Simulation summary

[r2SCAN] hydrogen interstitial near the heterointerface of an amorphous HfO2 film on amorphous InGa3Zn2O8, 3.4 Å into the amorphous HfO2 from interface 2, bonded to 1 O at charge +1, bonded to 2 Hf at charge -1 (remark: one site in one model; shallow levels aren't counted): q for E_VBM ≤ E_F ≤ E_CBM in a-InGa3Zn2O8 = 1 e
[r2SCAN] amorphous InGaZnO4 with a low mass density of 4.75 g cm⁻³, Ga atom (neighbours O at 1.87, 1.90 and 1.92 Å; nearest metal Ga at 2.81 Å; 1.77 Å from the defect) with the most spin in its sphere at an O vacancy (charge +1; the missing O was bonded to 1 Ga and 2 Zn; nearest metals Ga at 1.8 Å, Zn at 2.6 Å, Zn at 2.8 Å, In at 3.0 Å and Ga at 3.7 Å) (remark: not checked against measurements; a learned potential made the glass; this method's Ga and In couplings were 30 to 70% too small in two measured radicals; the isotropic part lacks core polarization; this form is never the stable one in HSE06): ⁶⁹Ga isotropic hyperfine coupling constant = 2964 MHz, smallest-magnitude ⁶⁹Ga A-tensor principal value = 2891 MHz, ⁶⁹Ga HFC tensor principal value of intermediate magnitude = 2892 MHz, ⁶⁹Ga hyperfine coupling A_zz (largest-magnitude principal value) = 3110 MHz
[ωB97M(2)//PBE0-D3(BJ)] the gas-phase reaction PH2(OiPr) → PH2 + OiPr (remark: not checked against measurements): bond strength as the dissociation enthalpy at T = 298 K = 341.4 kJ/mol
[detailed balance with unit sticking on r2SCAN+rVV10//rev-vdW-DF2] AlH2(acac) adsorbed on Al-terminated RuAl(100), acac: acetylacetonate (remark: the same calculation in rev-vdW-DF2 missed its lab check on binding energies): log10(k_des/s⁻¹) at 200 °C = -11.8, log10(k_des/s⁻¹) at 300 °C = -6.1, log10(k_des/s⁻¹) at 400 °C = -2.2
[r2SCAN] amorphous In-Ga-Zn oxide (In:Ga:Zn = 1:1:2), O atom (neighbours Ga at 1.81 Å (which has 3 O), Zn at 1.99 Å (4 O), Zn at 2.11 Å (4 O), In at 2.30 Å (6 O); 3.06 Å from the defect) at an O vacancy (charge +1; the missing O was bonded to 1 In and 2 Ga; nearest metals Ga at 1.8 Å, Ga at 1.8 Å, In at 2.3 Å, Zn at 3.1 Å and Ga at 3.4 Å) (remark: not checked against measurements; a learned potential made the glass; this form is never the stable one in HSE06): ¹⁷O isotropic hyperfine coupling constant = -24.7 MHz, smallest-magnitude principal value of the ¹⁷O hyperfine tensor = -15.4 MHz, intermediate-magnitude principal value of the ¹⁷O hyperfine tensor = -15.6 MHz, principal value of A(¹⁷O) with the largest magnitude = -43.1 MHz
[r2SCAN] a-In–Ga–Zn–O with cation ratio In:Ga:Zn = 5:1:3, In atom (bonded to 6 O at 2.11 to 2.37 Å), defect-free, quenched sample 1 (remark: such values missed their lab check, which had only other elements; a learned potential made the glass): C_Q(¹¹⁵In) = 219 MHz, electric field gradient asymmetry parameter = 0.15
[r2SCAN + Boltzmann transport with electron-phonon scattering] CuAuSn (I4/mmm) (remark: this method missed its lab check on Hall coefficients for a constant mean free path): ordinary Hall effect (OHE) coefficient in a weak a-axis magnetic field at 295 K (negative for electrons) = -1.41 ×10⁻¹⁰ m³/C, low-field ordinary Hall coeff. (295 K, B ∥ c, n-type negative) = -0.845 ×10⁻¹⁰ m³/C, direction-averaged ordinary low-field Hall coefficient R_H at 295 K (negative for electrons) = -1.22 ×10⁻¹⁰ m³/C, phonon-limited μ_H at 295 K (from directional averages) = 11 cm2/V·s
[RPBE on rescaled PBEsol geometries] cubic CoAl (cobalt monoaluminide) (No. 221), substrate-free layer, 1.87 nm thick, parallel to the (111) plane, 23 atomic layers, both faces Al-terminated: DOS at E_F = 0.421 states/(eV atom)
[ωB97M-V//PBE0-D3(BJ)] gas-phase reaction AlCl2(NH2) → AlCl2 + NH2 (remark: not checked against measurements): bond strength as the dissociation enthalpy at T = 298 K = 454.7 kJ/mol, G(products) − G(reactants) at 298 K and 1 bar = 406 kJ/mol, G(products) − G(reactants) at 500 K and 1 bar = 374 kJ/mol, G(products) − G(reactants) at 700 K and 1 bar = 342 kJ/mol
[ωB97M-V/SMD//B3LYP-D4] aqueous cleavage of the Si-O bond of SiF3-OSi(CH3)3 (a cluster model of a silylated oxide or low-k film) by water (helped by H3PO4), 3 further explicit waters, etchant at 1 mol/L, associative path (remark: this method missed its lab check; in ωB97M-V/SMD it lies below a neighboring minimum, so is no barrier from that side): G_rel of the 2nd TS (H transfer, 25 °C, reference: reactants at infinite separation) = 25.6 kJ/mol
[ωB97X-D3(BJ)] gaseous SiCl3(OMe)⁺, doublet, cation of: trichloro(methoxy)silane: zero-point energy = 1.234 eV
[r2SCAN+rVV10] clean Pt(111) surface, MoCl5 adsorbed on a full inhibitor layer of aniline (bound by aniline → aniline*; 1.8 per nm²), less one molecule per cell,, 1.67 nm² cell: minimum interatomic distance between Cl of the adsorbed molecule and Pt of the substrate surface = 2.43 Å, minimum interatomic distance between Mo of the adsorbed molecule and Pt of the substrate surface = 2.56 Å, Mo height of the precursor above the pristine layer's top heavy atom = -0.5 Å, net Bader charge of the adsorbed molecule = -0.83 e
[r2SCAN-D4//ωB97X-D3(BJ)] gas-phase dissociative electron attachment e⁻ + Hthd → (CH3)3CC(O)CHC(OH)C(CH2)(CH3)2⁻ (rearranged) + H, parent molecule: 2,2,6,6-tetramethyl-3,5-heptanedione (enol) (remark: not checked against measurements): E_th (thermochemical, 0 K) = 1.44 eV
[HISS] F_i in a-In-Ga-Zn-O (In:Ga:Zn = 4:2:3), at a site where it rests at charge -1 as a fluoride ion, with F bonded to Zn at 2.03 Å, In at 2.16 Å, In at 2.30 Å, Fermi level at the conduction band minimum, against ½F2 (remark: a learned potential made the glass; not checked against measurements; one site in one model): formation energy in charge state -1 = -4.43 eV
[r2SCAN on HSE06 geometries] α-aluminium oxide, Ge–H defect pair (Ge_Al–H_i), charge -1, spin 1/2, about C3 symmetry, nucleus: O with 3 Al at 1.80 to 1.90 Å, 2.46 Å from the atom with the most spin, mean of 3 alike: C_Q(¹⁷O) = 2.30 MHz, spin density integrated over the atom's Voronoi cell = 0.070 electrons
[rev-vdW-DF2//r2SCAN+rVV10] O2 on C-type (bixbyite) In2O3(111) after fluorination to 3.4 bridging F per square nanometre, coverage 0.56 per nm², intact (remark: not checked against measurements): adsorption energy E_ads (negative = exothermic) = -0.16 eV
[r2SCAN-D4/SMD//B3LYP-D4 with no outer waters] [TaO(OH)3(H2O)2](aq) + C6H6O(aq) = [Ta(C6H5O)(OH)4(H2O)](aq) + H2O, ligand, in any protonation state: phenolate (remark: not checked against measurements, and ωB97M-V/SMD's mean absolute error on binding constants is 8.1 log units): decimal logarithm of the equilibrium constant K at 25 °C = 2.6
[HISS] V_O defect in amorphous In-Zn oxide, In/Zn = 2/1 (remark: a learned potential made the glass; not checked against measurements; some of its traps are shallow in r2SCAN, and may ionise in a larger cell): standard deviation over samples of the +2/0 occupancy level, each charge at its most stable site = 0.16 eV
[harmonic transition-state theory on RPBE//rev-vdW-DF2] the reaction MoOI4* → MoI4* + O* on Mo/Si-terminated tetragonal MoSi2(110): log10 of the forward rate constant in s⁻¹ at 200 °C = 4.6, log10 of the forward rate constant in s⁻¹ at 300 °C = 5.9, log10 of the forward rate constant in s⁻¹ at 400 °C = 6.9, log10 k_b (s⁻¹ per site, unit coverages) at 300 °C = 0.6, log10 of the fraction of gas-phase collisions with the surface that lead to reaction at 300 °C = 0.0
[harmonic transition-state theory on rev-vdW-DF2] reaction RuO(EtCp)* → Ru(EtCp)* + O* on Ru(10-11) (remark: this method missed its lab check on barriers): log10 of the forward rate constant in s⁻¹ at 200 °C = 11.1, log10 of the forward rate constant in s⁻¹ at 300 °C = 11.4, log10 of the forward rate constant in s⁻¹ at 400 °C = 11.6, log10 k_b (s⁻¹ per site, unit coverages) at 300 °C = 6.5
[r2SCAN] N-doped Ir Σ5 (210)[001] symmetric tilt grain boundary (fcc), most stable site, one solute atom per 0.83 nm²: shortest N-Ir distance from the solute = 1.95 Å, atoms-in-molecules (AIM) charge of the N solute atom = -0.92 e, V_Vor(N solute) = 11.4 Å³
[r2SCAN+rVV10] free-standing (001) slab of tetragonal (P42/nmc) HfO2 with 6 cation layers, indexed on a 3.6 × 3.6 × 5.2 Å cell, with 1 HCl taken up on each face per 25 Å² cell (remark: not checked against measurements; the film left that phase as it relaxed, and what it became depends on the search; sensitive to the arrangement of H): mean cation–anion bond length in cation layer 1 (numbered from the higher-vacuum-level side) = 2.131 Å, mean cation–anion bond length in cation layer 2 (numbered from the higher-vacuum-level side) = 2.104 Å, mean cation–anion bond length in cation layer 3 (numbered from the higher-vacuum-level side) = 2.107 Å, mean cation–anion bond length in cation layer 4 (numbered from the higher-vacuum-level side) = 2.107 Å, mean cation–anion bond length in cation layer 5 (numbered from the higher-vacuum-level side) = 2.106 Å, mean cation–anion bond length in cation layer 6 (numbered from the higher-vacuum-level side) = 2.091 Å
[r2SCAN+rVV10//rev-vdW-DF2] SiIOCH3 adsorbed on Si-terminated NbSi2(10-12) (remark: the same calculation in rev-vdW-DF2 missed its lab check; the surface itself rearranges; some starts fell apart, so it may be short-lived): ΔE_f (references: CH4(g), H2O(g), SiH4(g), HI(g), H2(g)) = -1.23 eV
[rev-vdW-DF2] HNEtMe adsorbed on bare TiN(100), coverage 0.86 per nm², intact (remark: the same calculation in r2SCAN+rVV10 missed its lab check): adsorption energy E_ads (negative = exothermic) = -1.04 eV